Simulation summary

Within r²SCAN shifted to the HSE06 gap, SnSiO3 [P2/c] is found to have a refractive index at 589 nm (nearly perpendicular to the bc plane) of 1.94, a refractive index at 589 nm (along b) of 1.97 and a refractive index at 589 nm (at 9° from c) of 2.01.

monoclinic Nd2B6O10(OH)4·H2O [C2/c, no. 15] was studied in r²SCAN+rVV10, where its mean Bader charge (Nd) equals 2.31 e, its mean Bader charge (H) equals 0.65 e, its mean Bader charge (B) equals 2.43 e and its mean Bader charge (O) equals -1.54 e.

Within r²SCAN+U, rhombohedral Cs2KNpCl6 [R-3m, no. 166] is found to have a sizes of spin moments (with spin-orbit coupling, Np) of 3.56 μB and a net spin moment (with spin-orbit coupling) of 3.88 μB per formula unit.

Within r²SCAN+rVV10, hexagonal La3Y2Bi3 [P63/mcm, no. 193] is found to have a states at the Fermi level of 0.71 per eV per atom.

Within HSE06, rhombohedral Cs2AcCo2O6 [R-3m, no. 166] is found to have a sizes of the largest moments within atomic spheres (Co) of 2.53 μB and a sizes of the largest moments within atomic spheres (O) of 0.24 μB.

tetragonal BaAg2Si2 [P4/nmm, no. 129] was studied in r2SCAN, where its reflectance (450 nm) equals 31 %, its reflectance (550 nm) equals 46 %, its reflectance (633 nm) equals 59 % and its reflectance (650 nm) equals 59 %.

orthorhombic Ti3Co [Cmcm, no. 63] was studied in r2SCAN, where its nearest neighbours (Ti–Co) equals 2.42 Å.

Ta2Te3S [P-1] was studied in r²SCAN+rVV10, where its mean Bader basin volume (Ta) equals 14.9 Å³, its mean Bader basin volume (Te) equals 32.8 Å³ and its mean Bader basin volume (S) equals 24.4 Å³.

orthorhombic CoIr5 [Cmmm, no. 65] was studied in r2SCAN, where its plasma frequency equals 4.60 eV, its rms Fermi velocity equals 3.76 ×10⁵ m/s, its resistivity times mean free path equals 9.50 ×10⁻¹⁶ Ω m², its lowest plasma frequency equals 4.37 eV, its highest plasma frequency equals 4.84 eV and its resistivity times mean free path along best axis equals 8.82 ×10⁻¹⁶ Ω m².

CuZn5 [Pmma] was studied in r2SCAN, where its plasma frequency equals 7.93 eV, its rms Fermi velocity equals 13.5 ×10⁵ m/s, its resistivity times mean free path equals 11.0 ×10⁻¹⁶ Ω m², its lowest plasma frequency equals 7.73 eV, its highest plasma frequency equals 8.05 eV and its resistivity times mean free path along best axis equals 10.6 ×10⁻¹⁶ Ω m².

Lu4Zr3O12 [P1] was studied in r2SCAN, where its bulk modulus equals 185 GPa.

Within r²SCAN+rVV10, ZrTe2Br2 [C2/m] is found to have an electron mass within layers of 0.31 m_e, an electron density of states mass of 1.2 m_e, an effective density of conduction states at 300 K of 3.3e+19 per cm³, a distance to the next conduction band of 0.53 eV, a hole mass of 0.92 m_e and a hole mass within layers of 1.6 m_e.